compound, space group, system, functional, remark, result
β-Si3N4(0001) functionalized with NH2 at 6.0/nm² and NH at 6.0/nm², -, "band of the N-C stretch of CH3 bonded to N (mixed with the C-C stretch of CH3 bonded to C; the 2nd highest in wavenumber of 3 such; one mode per cell) at the reacting site after the step N-H* + Hf(NEtMe)4 → N-Hf(NEtMe)3* + HNEtMe, 1.5 nm² surface cell", r²SCAN+rVV10, not checked against measurements; the product may have lower forms, infrared band strength per cell for out-of-plane polarisation 6.6 km/mol
α-quartz SiO2, P3221, interstitial Pt, DD-RSH-CAM, "a lower state may be missing; spin-orbit coupling matters here, and is left out; less sure for a partly filled d or f shell; the carriers may be the host's own; a charge may not be stable; the host's gap may be too wide; this method missed its lab check", (+3/+2) defect level above the top of the valence band 1.34 eV; (+3/+2) defect level below the bottom of the conduction band 9.59 eV
electron-impact fragmentation of GaFCl gas into the cation GaCl⁺ and the atomic anion F⁻, -, -, ωB97M-V//ωB97X-D3(BJ), not checked against measurements, thermochemical reaction threshold ΔE(0 K) 9.60 eV
interstitial molecular O2 in amorphous indium gallium oxide (In:Ga = 1:1), -, "at a void-edge site hosting molecular O2 (S = 1) at q = 0, neither O coordinated to a metal", DD-PBE0, "a learned potential made the glass; not checked against measurements, and a related check on crystals missed; one site in one model; includes a lasting rearrangement of the glass", effective electron correlation energy (U) -0.73 eV